Formula & Symmetry & System & Method & Calculated band gap [eV] \\
\hline
HgSn2ZnTe4 & C2/m & - & DFT (PBEsol) & 0.00 \\
tetragonal intermetallic CaMg2Ag2 & I4/mmm & +2% biaxial strain parallel to (100) & PBEsol+D3 & 0.00 \\
ZrInZn2 & I-4m2 & - & HSE06 hybrid DFT & 0.00 \\
rhombohedral MgCdSSe & R3m & -2.25% biaxial strain parallel to (0001) & TASK & 2.94 \\
orthorhombic lead titanium oxide PbTiO3 & Imma & - & DD-r2SCANH & 3.25 \\
La4O & Pm-3m & - & BEEF-vdW & 0.00 \\
orthorhombic intermetallic HfGaAl & Imma & - & HISS & 0.00 \\
Fr2CuAgTiS4 & C222 & - & r2SCAN meta-GGA & 1.81 \\
tetragonal aluminum gallium selenide AlGaSe5 & I-4 & at p = 1.5 GPa & DFT-LDA & 1.58 \\
Be2Zn2TeSe3 & Pm & +2% biaxial strain in the (100) plane & DFT-LDA & 1.21 \\
ScIn3 & Fm-3m & - & HISS & 0.00 \\
trigonal indium gallium aluminum arsenide In2GaAlAs4 & P3m1 & in the In2GaAlP4 lattice & M06-SX & 1.28 \\
monoclinic potassium gold iodide K5AuI4 & C2/m & - & DD-PBE0 & 5.16 \\
orthorhombic ordered Cs0.75K0.25H & Cmmm & - & HSE06 hybrid DFT & 3.10 \\
hexagonal iridium silicide Ir2Si & P-62m & - & PBEsol+SOC & 0.00 \\
LaPbO2Br & I4mm & - & HSE06 hybrid DFT & 3.92 \\
tetragonal RbCaH2F & P4/mmm & ε = +1.6% along [100], all other strain components zero & DFT (PBEsol) & 2.84 \\
Hf3ZrCN2 & I4mm & - & AM05 & 0.00 \\
hexagonal hafnium gold tin nitride Hf4AuSnN2 & P-6m2 & - & HISS & 0.00 \\
rhombohedral lithium gold hydride LiAuH2 & R-3m & ε_[0001] = +3%, uniaxial & r2SCAN meta-GGA & 0.69 \\
Zn2MgAl2 & I4/mmm & - & DFT-LDA & 0.00 \\
tetragonal MgAu2GeS4 & I-4 & - & HSE06 hybrid DFT & 1.27 \\
monoclinic Cd3STe2 & Cm & - & HSE06 hybrid DFT & 1.02 \\
Mg2LaAs2 & P-3m1 & - & AM05 & 0.00 \\
Ca2PtGaO6 & R-3 & - & HSE06 hybrid DFT & 0.00 \\
AlBNP & P3m1 & -3% uniaxial strain along [1-100], other dimensions held & DFT (PBEsol) & 0.70 \\
tetragonal zirconium vanadium carbide Zr2VC3 & P4/mmm & - & HISS & 0.00 \\
cubic TiSiO4 & F-43m & +3% biaxial strain in (001), no Poisson relaxation & DFT (PBEsol) & 3.71 \\
cubic intermetallic NbRh3 & Pm-3m & -3% biaxial strain in (111), no Poisson relaxation & HSE06 hybrid DFT & 0.00 \\
WMoN & P2/m & - & HSE06 hybrid DFT & 0.00 \\
tetragonal strontium palladium zinc nitride Sr2PdZnN & P4/mmm & - & DFT (PBEsol) & 0.00 \\
tetragonal intermetallic NiCoGa2 & P4/mmm & - & HISS & 0.00 \\